Compound	Symmetry	System	Theory	Remark	Result	experiment
Ge3Si3N8	Imm2	Bi substituting for Ge (4-fold site), 1 in 6	PBE0	doubtful	net magnetic moment of the simulation cell (spin only) 0.000 Bohr magnetons; maximum local spin moment 0.000 Bohr magnetons	-
CSi2	P3m1, no. 156	neutral interstitial O atom, 24-site supercell, μ_C at the C-rich limit	r²SCAN	doubtful: it includes the strain energy of another functional's geometry	E_f -3.95 eV	-
ScInGaN3	P3m1	-	GGA-PBEsol	-	elastic tensor component C13 101.0 GPa; elastic tensor component C33 397.1 GPa; elastic tensor component C44 94.32 GPa; isotropic Poisson ratio (VRH) 0.280; polycrystalline longitudinal sound velocity 7.106 km/s; transverse wave speed c_T in a polycrystalline solid 3.926 km/s	-
Ti3VO8	Pm, no. 6	N at the O position (site 3 of 8), 1/16 substitution	GGA-PBE	-	cell parameter a 5.866 Å; cell length b 3.703 Å; lattice parameter c 9.180 Å; average bond length at the dopant site (2 nearest neighbors) 1.798 Å; ΔV_atom/V_atom -0.855 %	-
geikielite (MgTiO3)	R-3	(0001) surface, 13.9 Å film	HSEsol	-	calculated lowest direct band-gap energy E_dir 5.270 eV	bulk MgTiO3 (geikielite, R-3): band gap = 3.7 eV
magnesium chromite	I4_1/amd, no. 141	neutral vacant O site, 28-atom host supercell	DFT-LDA	-	net magnetic moment of the simulation cell (spin only) 0.000 Bohr magnetons; maximum local spin moment 3.058 Bohr magnetons	-
YNiSi3	Cmmm	(100) surface, 5.8 Å film	GGA-PBE	doubtful: it includes the strain energy of another functional's geometry	surface energy γ 1.53 J/m^2	-
WMoTe4	Pm, no. 6	-	GGA-PBE	doubtful: the k-mesh, or the interpolation on it, may be too coarse	density of states within about 0.4 eV of the Fermi energy 0.331 states/eV per atom	-